Calculated properties

According to DFT-r2SCAN, an H atom (neighbours In at 1.76 Å (which has 4 O), Zn at 1.93 Å (3 O); nearest O at 2.67 and 2.92 Å) at an O vacancy holding one H (charge 0; as H on metal; the missing O was bonded to 1 In, 1 Ga and 1 Zn; nearest metals In at 2.1 Å, Zn at 2.1 Å, Ga at 3.0 Å, Ga at 3.5 Å and Zn at 3.7 Å) in low-density a-InGaZnO$_{4}$ (ρ = 4.75 g/cm³) (remark: a learned potential made the glass; this form is never the stable one in HSE06) has a s-orbital spin population in the atom's PAW sphere of 0.001 electrons. At the DFT-r2SCAN level, an O atom (neighbours Ga at 1.84 Å (which has 4 O), Ga at 1.85 Å (3 O), Zn at 1.97 Å (4 O); 3.22 Å from the defect) at an O vacancy holding one H (charge 0; as H on metal; the missing O was bonded to 2 Ga and 1 Zn; nearest metals Ga at 1.8 Å, Ga at 1.9 Å, Zn at 2.1 Å, Zn at 3.5 Å and In at 3.7 Å) in amorphous multicomponent oxide with In, Ga and Zn cations in a mole ratio of 1:4:1 (remark: a learned potential made the glass; it may ionize in a larger cell; this form is never the stable one in HSE06) shows a s-orbital spin population in the atom's PAW sphere of 0.007 electrons and an on-site p spin magnetisation within the PAW radius of 0.060 electrons. According to DFT-r2SCAN, a Ga atom (neighbours O at 1.83, 1.84 and 1.86 Å; nearest metal Ga at 3.11 Å; 2.56 Å from the defect) with the most spin in its sphere at an O vacancy holding one H (charge 0; as H on metal; the missing O was bonded to 3 Ga; nearest metals Ga at 1.6 Å, Ga at 2.2 Å, Ga at 2.6 Å, Ga at 2.8 Å and Ga at 3.1 Å) in amorphous indium-gallium oxide (1:2 In:Ga) (remark: a learned potential made the glass; this form is never the stable one in HSE06) has a s-orbital spin population in the atom's PAW sphere of 0.073 electrons, an on-site p spin magnetisation within the PAW radius of 0.085 electrons and an atomic d spin population ρ$_{d}$ within the PAW radius of 0.009 electrons.